Calculated properties

We ran HSE on CaScPt₂Al intermetallic (space group I4̄m2) and found that its density of states N(E) averaged over approximately EF ± 0.4 eV is 0.420 states/eV per atom.
We ran GGA-PBEsol on the neutral W vacancy (VW) (site 2 of 3) in Ta₂NbW₅ intermetallic (space group Pmm2) (cell size N_atoms = 32) and found that its density of states N(E) averaged over approximately EF ± 0.4 eV is 0.850 states/eV per atom.
When a P-for-N substitution (PN) in zirconium aluminum nitride (Zr₄AlN₂) (space group Cmcm) (25% P-doped) is calculated with GGA-PBEsol, the density of states N(E) averaged over approximately EF ± 0.4 eV is 0.421 states/eV per atom.
We ran HSEsol on Mo substituting for Hf in HfTi5C3 (space group C2/m) (1 in 4) and found that its density of states N(E) averaged over approximately EF ± 0.4 eV is 0.421 states/eV per atom.
We ran r²SCAN on a neutral Al antisite on the Ni site (AlNi) in NbRuNiAl intermetallic (space group I4̄m2) (cell size N_atoms = 32) and found that its density of states N(E) averaged over approximately EF ± 0.4 eV is 0.581 states/eV per atom.
When Ni substituting for Ir in CrIr3 (space group Pm-3m) (8.33% Ni) is calculated with r²SCAN, the density of states N(E) averaged over approximately EF ± 0.4 eV is 0.715 states/eV per atom, the spin polarization near the Fermi level is 37.05 %, the cell spin magnetic moment is 5.927 Bohr magnetons and the highest spin moment of any atom is 2.404 Bohr magnetons.
We ran r2SCAN+SOC on Ag₂GeSbS₄ (space group Pmn2₁) and found that its density of states N(E) averaged over approximately EF ± 0.4 eV is 0.114 states/eV per atom.
When the neutral Nb vacancy (Vac_Nb) (3-fold site) in niobium vanadium tungsten carbide (Nb₂VWC₃) (space group R3m) (cell size N_atoms = 28) is calculated with r²SCAN, the density of states N(E) averaged over approximately EF ± 0.4 eV is 0.486 states/eV per atom.
We ran r2SCAN+D3(BJ) on TaTe5 (space group Cmcm) and found that its density of states N(E) averaged over approximately EF ± 0.4 eV is 0.447 states/eV per atom.
We ran GGA-PBEsol on a Bi-for-Sn substitution (BiSn) in HfCuSn intermetallic (space group I4/mmm) (1 in every 10 substituted) and found that its density of states N(E) averaged over approximately EF ± 0.4 eV is 0.347 states/eV per atom.
When InAu2Bi (space group Pmmn) is calculated with GGA-PBEsol, the density of states N(E) averaged over approximately EF ± 0.4 eV is 0.385 states/eV per atom.
When a S-for-C substitution (SC) (site 2 of 2) in titanium molybdenum carbide (TiMoC) (space group R3m) (1 in every 8 substituted) is calculated with HSE, the density of states N(E) averaged over approximately EF ± 0.4 eV is 0.471 states/eV per atom.
When the neutral Cr vacancy (VCr) in titanium chromium carbide (TiCrC₂) (space group P6₃/mmc) (cell size N_atoms = 32) is calculated with r²SCAN, the density of states N(E) averaged over approximately EF ± 0.4 eV is 0.396 states/eV per atom.
We ran BEEF-vdW on Ba4In2O (space group I41/amd) and found that its density of states N(E) averaged over approximately EF ± 0.4 eV is 0.393 states/eV per atom.
When Mg₄NiAu₂ intermetallic (space group R3̄m) is calculated with GGA-PBEsol, the density of states N(E) averaged over approximately EF ± 0.4 eV is 0.368 states/eV per atom.
When a neutral Ni vacancy (next to 12 Ni) in NiAl (space group P-3m1) (54-atom cell) is calculated with GGA-PBEsol, the density of states N(E) averaged over approximately EF ± 0.4 eV is 1.013 states/eV per atom, the spin polarization near the Fermi level is -24.42 %, the cell spin magnetic moment is 6.643 Bohr magnetons and the highest spin moment of any atom is 0.504 Bohr magnetons.